DFT results

transition-state theory on rev-vdW-DF2//r²SCAN+rVV10 predicts that the etch step *Ag + *Br → AgBr(g) (the Ag is an adatom, and takes Br from the terrace) on Ag(111) with 0.9 Br per nm² on its terrace (1.15 nm² cell) (remark: not checked against measurements; the products lie above the transition state; the saddle may be that of another motion) has a log10 of the rate constant for crossing the barrier (in s⁻¹) at 25 °C of 11.2, a log10 of the rate constant for crossing the barrier (in s⁻¹) at 250 °C of 11.7 and a log10 of the rate constant for crossing the barrier (in s⁻¹) at 600 °C of 11.9.
r²SCAN+rVV10 on rescaled rev-vdW-DF2 geometries predicts that the Sb_Sc defect 2.6 Å beneath the Al/Sc-terminated (111) surface of Al3Sc (relaxed Sb position: off-site) (remark: the same calculation in rev-vdW-DF2 missed its lab check on pure metals) has an E_subst for Sb replacing Sc, with μ(Sb) = E(SbH3, gas) − (3/2)E(H2, gas) and μ(Sc) = E(solid Sc) per atom of 1.66 eV and a segregation energy E_seg with respect to the same type of site at a depth of 4.9 Å (negative if this site is favoured) of -1.10 eV.